{"formula": "intermediate in the aqueous cleavage of the Ti-O bond of TiF3-OSi(OH)3 (a cluster model of a silicate of Ti) by F⁻", "case": "3 further explicit waters, etchant at 1 mol/L, a path on which the metal first binds the new group; at this point: with the bond whole and a new group other than water on the metal", "xc": "ωB97M-V/SMD//B3LYP-D4", "Wiberg bond index (WBI) for the Ti-O bond to the departing group": 0.18, "intrinsic atomic orbital (IAO) charge on the Ti center [e]": 1.61, "IAO charge q(O) of the leaving atom [e]": -0.89}
{"formula": "first intermediate in the aqueous cleavage of the Ti-O bond of Ti(OH)3-OSi(OH)3 (a cluster model of a silicate of Ti) by H2O2 (keeping its O-O bond)", "case": "3 further explicit waters, etchant at 1 mol/L, a path on which the metal first binds the new group; at this point: with the bond whole and a new group other than water on the metal", "xc": "ωB97M-V/SMD//B3LYP-D4", "Wiberg bond index (WBI) for the Ti-O bond to the departing group": 0.94, "intrinsic atomic orbital (IAO) charge on the Ti center [e]": 1.53, "IAO charge q(O) of the leaving atom [e]": -0.88}
{"formula": "the first intermediate in the aqueous cleavage of the Ti-O bond of Ti(OH)3-OSi(OH)3 (a cluster model of a silicate of Ti) by F⁻", "case": "3 further explicit waters, etchant at 1 mol/L, a path on which the metal first binds the new group; at this point: with the bond whole and a new group other than water on the metal", "xc": "ωB97M-V/SMD//B3LYP-D4", "Wiberg bond index (WBI) for the Ti-O bond to the departing group": 0.87, "bond order (Wiberg) of the new Ti–F linkage": 0.60}